Within r2SCAN ΔSCF on r2SCAN+rVV10 geometries, an N atom (bonded to H, and to N of the surface; accepting 2 H bonds from N) of intact adsorbed NH on β-Si3N4(0001) slab terminated by 6.0 NH2 and 6.0 NH per square nanometer of surface (θ = 0.67 nm⁻²) (remark: its lab check passed, but had no case like this; at best metastable, as a reacted form is lower) is found to have a core-level N 1s binding energy (from the vacuum level of the adsorbate-free surface, calibrated to one measured line) of 401.57 eV, a core-level N 1s binding-energy shift (relative to the substrate's own line) of 1.15 eV, an initial-state part of the N 1s shift (relative to the substrate's own line) of 0.43 eV and a final-state (screening) part of the N 1s shift (relative to the substrate's own line) of 0.72 eV. I⁻ formation from gaseous CH2ClI by electron-induced ion-pair dissociation, leaving CH2Cl⁺ was studied in B2GP-PLYP-D3(BJ)//ωB97X-D3(BJ) (remark: not checked against measurements), where its thermochemical threshold energy at 0 K equals 7.84 eV. The etch step (*O)3Si(OH) + HF(g) + H2O(g) → (*O)2SiF(OH) + *OH + H2O(g) (HF breaking the Si-O back bond, with H2O as the proton's relay) on amorphous SiO2 with a surface concentration of 1.4 free –OH sites/nm² (reacting Si initially has O nearest neighbors at 1.62, 1.63, 1.65 and 1.66 Å and loses its bond to the one at 1.66 Å, 1.45 nm² cell) was studied in RPBE//r2SCAN+rVV10 (remark: r2SCAN+rVV10 missed its lab check on barriers; one patch of a glass that a learned potential made; one site of one small amorphous model; other bonds change too; the surface is metastable, as it has a lower form), where its overall barrier (largest rise from any state to a later one, desorption included) equals 0.96 eV. Within HSE, a Ca_W center in WO3 (space group P21/c) (remark: this charge state isn't settled) is found to have a distance from the Ca atom to its nearest neighbour, O (charge -2) of 2.15 Å, a displacement of the Ca atom from the lattice site (charge -2) of 0.20 Å, a distance from the Ca atom to its nearest neighbour, O (charge -4) of 2.16 Å and a displacement of the Ca atom from the lattice site (charge -4) of 0.10 Å. Within HISS, an N dangling bond (backed by two Si) with O in place of the N near the interface of Si4O5N2 on Si(001) (3.7 Å into the a-Si4O5N2 from interface 2) (remark: one site in one model; not checked against measurements) is found to have a passivation reaction energy (negative if exothermic) exchanging atoms with O2 molecules and N2 molecules (Fermi level at mid-gap of Si) of -4.91 eV. Within rev-vdW-DF2, breakdown of CH3C(O)CCHC(CCH)CH(C)CH2 already adsorbed on ruthenium (10-15) into CH2CH(C)C(CCH)CHC* and CH3CO* (remark: not checked against measurements) is found to have a reaction energy (each species adsorbed separately) of 0.12 eV. An O atom (bonded to 1 In and 2 Ga at 1.82 to 2.25 Å) in a-InGaZnO4 obtained at a quenching rate of 270 K ps⁻¹ (defect-free, melt-quenched sample 2) was studied in LAK on r2SCAN geometries (remark: such values missed their lab check; a learned potential made the glass), where its quadrupole coupling C_Q of ¹⁷O equals 4.24 MHz. Within r2SCAN+rVV10, a lone Cd atom on free-standing graphene with a six-atom hole made by deleting a single ring (as adsorbed) is found to have a Bader charge of Cd of 0.85 e, a Hirshfeld moment of Cd of 0.12 μB, a net spin moment of 0 μB and a shortest Cd-C distance of 2.20 Å. Within harmonic transition-state theory on r2SCAN+rVV10//rev-vdW-DF2, the reaction CH2C* → CHC* + H* on Ni/Si-terminated NiSi(111) (remark: the same calculation in rev-vdW-DF2 missed its lab check on barriers) is found to have a log10 of the forward rate constant in s⁻¹ (200 °C) of -2.6, a log10 of the forward rate constant in s⁻¹ (300 °C) of 0.2, a log10 of the forward rate constant in s⁻¹ (400 °C) of 2.2 and a log10 of the backward rate constant in s⁻¹ (300 °C, per site at unit coverages) of 3.8. Within LAK on r2SCAN geometries, an In atom (bonded to 7 O at 2.14 to 2.61 Å) in amorphous In-Ga-Zn oxide (In:Ga:Zn = 2:1:1) (defect-free, quenched sample 2) (remark: such values missed their lab check, which had only other elements; a learned potential made the glass) is found to have a quadrupole coupling C_Q of ¹¹⁵In of -120 MHz. Within HSE, a Ni_i center in wurtzite BeO (remark: a lower state may be missing; this method missed its lab check on levels) is found to have a zero phonon line (hole capture at charge 0) of 5.35 eV, a relaxation energy (hole capture at charge 0) of 1.97 eV, a mean phonon energy (hole capture at charge 0) of 78 meV, a classical barrier to nonradiative capture (hole capture at charge 0) of 1.46 eV, an emission peak if radiative (hole capture at charge 0) of 3.39 eV and an emission width at 300 K (hole capture at charge 0) of 0.97 eV. an isolated system of one neutral chlorine atom and one neutral scandium atom (lowest-energy electronic solution found, vs. two non-interacting atoms) was studied in scalar-relativistic ωB97M-V (remark: not checked against measurements), where its interaction energy (1 Å apart) equals 79.32 eV, its interaction energy (1.1 Å apart) equals 52.83 eV, its interaction energy (1.2 Å apart) equals 35.42 eV, its interaction energy (1.3 Å apart) equals 22.56 eV, its interaction energy (1.4 Å apart) equals 13.68 eV and its interaction energy (1.5 Å apart) equals 7.451 eV. Within HSE06 on r2SCAN geometries, a Zn atom (bonded to 4 O at 1.95 to 2.00 Å) in non-crystalline In–Ga–Zn oxide with [In]:[Ga]:[Zn] = 5:1:6 (defect-free, melt-quenched sample 4) (remark: such values missed their lab check; a learned potential made the glass) is found to have a quadrupole coupling C_Q of ⁶⁷Zn of 21.4 MHz. an isolated pair of neutral Li and Be atoms (lowest electronic state found, relative to the separate atoms) was studied in scalar-relativistic Hartree-Fock (remark: not checked against measurements), where its interaction energy (2 Å apart) equals 0.552 eV and its interaction energy (2.2 Å apart) equals 0.120 eV. Within HSE06 ΔSCF on r2SCAN+rVV10 geometries, a C atom (bonded to 3 H and Si; one of 3 alike) of intact adsorbed SiMe3(NMe2) on clean Si(100)-p(2×2) surface with asymmetric dimers (θ = 0.85 nm⁻²) (remark: not checked against measurements) is found to have a core-level C 1s binding-energy shift (relative to C bonded to 3 H and Si in gaseous SiMe3(NMe2)) of -0.04 eV. the gas-phase dissociative electron attachment e⁻ + BMeBr → BBr⁻ + CH3 was studied in PBE0-D3(BJ)//ωB97X-D3(BJ) (remark: not checked against measurements), where its thermochemical threshold energy at 0 K equals 2.74 eV. the gas-phase reaction AlH2(CH3O) → AlH(CH3O) + H was studied in a collision-limit estimate on PBE0-D3(BJ) with Lindemann falloff (remark: not checked against measurements), where its log10 of an upper bound on the rate constant in s⁻¹ (300 °C, in 100 Pa of N2) equals -13.6. Within rev-vdW-DF2 with HSE06 band edges, a C_Y center in cubic Y2O3 (space group Ia-3) (24d site, coordinated by 6 O at 2.28 Å on average, elemental reservoirs) (remark: not checked against measurements) is found to have a formation energy with Fermi level in mid gap of 8.82 eV and a most stable charge with Fermi level in mid gap of 1 e. a 4-layer stack of H-MoTe2 in AbA CaC BcB CbC stacking (sites labeled bottom to top, uppercase for anions and lowercase for cations) was studied in r2SCAN+rVV10 (remark: not checked against measurements), where its valence band maximum relative to the vacuum above (at Γ) equals -4.955 eV, its share of the valence band maximum on layer 1 from the bottom equals 22 %, its share of the valence band maximum on layer 2 from the bottom equals 51 %, its share of the valence band maximum on layer 3 from the bottom equals 24 %, its share of the valence band maximum on layer 4 from the bottom equals 4 % and its conduction band minimum relative to the vacuum above (at 0.60 of the way from Γ to K) equals -3.958 eV. The reaction Si-C + HF → Si-F + H-C of one molecule with one Si-C bond in a-SiCN:H with 21 at.% H (modeled as Si46N32C26H28) (local geometry of one 2.03 Å bond selected for an energetically low transition state: target Si linked to 2 N and 2 C, outgoing C to 4 Si with back bonds at 112°, 121° and 131° to the reacting bond) was studied in transition-state theory on r2SCAN+rVV10 (remark: not checked against measurements; the glass is a bond-switching model; this glass's gap and easiest reactions may be those of defects; no tunnelling or back reaction), where its log10 of the rate constant in s⁻¹ (once the molecule is beside the bond, 400 °C) equals 11.1, its log10 of the rate per bond in s⁻¹ (in equilibrium with the gas at 1 bar, 400 °C) equals 4.8, its log10 of the rate constant in s⁻¹ (once the molecule is beside the bond, 900 °C) equals 11.7 and its log10 of the rate per bond in s⁻¹ (in equilibrium with the gas at 1 bar, 900 °C) equals 5.3. Within B2GP-PLYP-D3(BJ)//ωB97X-D3(BJ), the gas-phase dissociative electron attachment e⁻ + nPrOH → CH3CH2CH2O⁻ + H (parent molecule: 1-propanol) (remark: not checked against measurements) is found to have a thermochemical threshold energy at 0 K of 2.64 eV. Within GGA-PBEsol, the band of the umbrella of GeH3 bonded to Si (one mode per cell) at the reacting site after the step GeH4(g) → GeH3* + H* (at the two atoms of one dimer (bare Si and bare Si)) on clean Si0.25Ge0.75(001)-2×1 (simulation cell of 2.5 nm²) (remark: not checked against measurements; the product may have lower forms; rough, from few k-points) is found to have an infrared intensity (per cell, summed over both in-plane directions) of 140 km/mol. Within r2SCAN+rVV10//rev-vdW-DF2, the reaction MoOCl4* → MoOCl3* + Cl* on Mo(110) precovered with 10.7 O per nm² (1.12 nm² cell) (remark: the same calculation in rev-vdW-DF2 missed its lab check on clean surfaces' barriers; the layer has a lower arrangement that the search missed; the barrier may be far too high, as the path may not begin at the reactant's lowest pose; the layer rearranges into a higher form than its reference, and a lower one may exist; a lower path, on which other bonds change too, may exist) is found to have an energy of the transition state relative to the gas-phase reactant of -2.94 eV. the aqueous cleavage of the Si-Si bond of SiH-Si at a corner of a ten-atom cage cut from silicon and capped with H, as on a (111) face (a cluster model of silicon) by water (associative pathway in pure water, 3 extra explicit H2O) was studied in ωB97M-V/C-PCM//B3LYP-D4 (remark: this method missed its lab check), where its Gibbs energy barrier at 25 °C (largest rise from the reactants or any minimum reached first) equals 151.5 kJ/mol and its log10 of the Eyring rate per bond in s⁻¹ (25 °C, in pure water) equals -13.8.